First-principles data

Calculations on Rh2MnSe6 (C2/m) with vdW-DF-C09 yield a net moment of 0.19 μB per atom.

With v2-sregTM, we obtain for NdCuAl (P-62m) a density of states within about 0.2 eV of the Fermi level of 0.971 states/eV per atom, a spin polarisation near the Fermi level of 54.12 % and a largest spin moment on one atom of 2.921 μB.

Calculations on Zr5Zn2C3 (R-3m) with PBEsol yield a lowest optical phonon at the zone centre (negative if imaginary) of 28.09 cm⁻¹.

With LDA, we obtain for W3ZrS7Te (P3m1) (+1.6% biaxial strain in the (0001) plane) a density of states within about 0.4 eV of the Fermi level of 0.174 states/eV per atom.